Simulation summary

With r²SCAN, we obtain for Cl substituting for Co at the coincidence interface of Si-terminated CoSi2(111) with N-terminated wurtzite AlN(000-1) (solute on an Co site, 1.1 Å from the interface, 1.10 nm²/solute, 9:13 matched surface cells, rotated 13.9°, AlN strained by 0.7%/0.7%) (remark: not checked against measurements; an idealized interface, with no sites tried inside the AlN; may depend strongly on the coverage) a solute segregation energy, referenced to a substitutional site in bulk CoSi2 (negative values favour segregation) of -0.93 eV.

With GGA-PBEsol, we obtain for Cu_Si at the Σ9 (221)[1-10] STGB in fluorite-structured CoSi2 (solute coverage of one atom per 1.27 nm²) (remark: not checked against measurements) a minimum segregation energy over all sites, relative to a substitutional site in bulk CoSi2 (negative if bound) of -0.62 eV.